First-principles data

r2SCAN predicts that sigma-5 (310)[001] symmetric tilt grain boundary in fcc Ir with Zn impurity (solute on the Ir site 2.9 Å away from the interface plane, boundary area of 0.94 nm² per solute atom) (remark: this method missed its lab check) has an impurity segregation energy with respect to the substitutional position in bulk Ir (negative = attractive) of 0.01 eV.
r2SCAN gives Ru at the coincidence-site interface joining Ir(111) to TiN(001) (substituting on the most open Ir site, one solute atom per 1.02 nm², matched at 16:11 surface cells, rotated by 4.3°, TiN strained by 3.6% and 0.3%) (remark: not checked against measurements; an idealized interface, with no sites tried inside the TiN) an impurity segregation energy with respect to the substitutional position in bulk Ir (negative = attractive) of 0.06 eV.